Computed values

hydroxylated monoclinic HfO$_{2}$($\bar{1}$11) surface (2.3 terminal OH/nm², 2.3 bridging OH/nm²), Cl atom (bonded to Mo, and to Hf of the surface; Cl-Mo 2.46 Å, Cl-surface Hf 2.72 Å) of intact adsorbed MoOCl4, coverage 0.76 per nm² / PBEsol ΔSCF on r2SCAN+rVV10 geometries (remark: not checked against measurements; partly dissociated, with a bond stretched by over 18%; a bond of the surface opens) / E$_{B}$(Cl 2p3/2) − E$_{B}$(Cl 2p3/2, Cl bonded to Mo in MoOCl$_{4}$ gas) -1.99 eV
amorphous Al$_{2}$O$_{3}$ bearing 7.2 fluorine atoms per square nanometer, Cl atom (bonded to B, and to Al of the surface; Cl-B 2.08 Å, Cl-surface Al 2.25 Å) of intact adsorbed BCl3, coverage 0.90 per nm² / PBEsol ΔSCF on r2SCAN+rVV10 geometries (remark: not checked against measurements; one small patch, and a learned potential made the glass; the surface is metastable, as it has a lower form; partly dissociated, with a bond stretched by over 18%; at best metastable, as a reacted form is lower; a bond of the surface opens) / E$_{B}$(Cl 2p3/2) − E$_{B}$(Cl 2p3/2, Cl bonded to B in BCl$_{3}$ gas) -0.71 eV
NH$_{2}$- and H-passivated Si(100)-2×1 (one of each per dimer, NH$_{2}$ lining one side of the row and H the other), Cl atom (bonded to Si of the surface; accepting an H bond from N) of reacted SiH2Cl2 (split into ClH4NSi (with NH2 from the slab, with no bond to the surface) and Cl (on Si)), coverage 0.85 per nm² / PBEsol ΔSCF on r2SCAN+rVV10 geometries (remark: not checked against measurements; other products may be lower) / E$_{B}$(Cl 2p3/2) − E$_{B}$(Cl 2p3/2, Cl bonded to Si in SiH$_{2}$Cl$_{2}$ gas) -3.08 eV
O(2×2)/Ru(0001) surface with hcp-site O at 1/4 ML coverage, Cl atom (bonded to 3 Ru of the surface) of reacted SiMe3Cl (split into C3H9Si (on O) and Cl (on Ru)), coverage 0.99 per nm² / r2SCAN ΔSCF on r2SCAN+rVV10 geometries (remark: not checked against measurements; other products may be lower) / core-level Cl 2p3/2 binding-energy shift (relative to Cl bonded to Si in gaseous SiMe3Cl, after adding the adsorbate-free surface's work function) -1.56 eV / initial-state part of the Cl 2p3/2 shift (relative to Cl bonded to Si in gaseous SiMe3Cl, after adding the adsorbate-free surface's work function) 1.83 eV / final-state (screening) part of the Cl 2p3/2 shift (relative to Cl bonded to Si in gaseous SiMe3Cl, after adding the adsorbate-free surface's work function) -3.39 eV
bare Ir(111) surface, Cl atom (bonded to Mo, and to Ir of the surface; Cl-Mo 2.57 Å, Cl-surface Ir 2.39 Å; one of 2 alike) of intact adsorbed MoCl5, coverage 0.98 per nm² / PBEsol ΔSCF on r2SCAN+rVV10 geometries (remark: not checked against measurements; may be in another magnetic state) / Cl 2p3/2 binding energy shift relative to Cl bonded to H in gas-phase HCl (work function of the adsorbate-free surface added) -3.67 eV
SiO$_{2}$(101) (α-cristobalite, single SiOH: 4.9 nm⁻²), Cl atom (in Cl3H3MoN2; bonded to Mo; accepting 2 H bonds from O) of the adsorbed product of the step O-MoCl4* + N2H4 → O-MoCl3(NHNH2)* + HCl (earlier: MoCl5 binds at O-H and loses Cl as HCl), coverage 0.61 per nm² / HSE06 ΔSCF on r2SCAN+rVV10 geometries (remark: not checked against measurements; the product may have lower forms) / E$_{B}$(Cl 2p3/2) − E$_{B}$(Cl 2p3/2, Cl bonded to H in HCl gas) -3.30 eV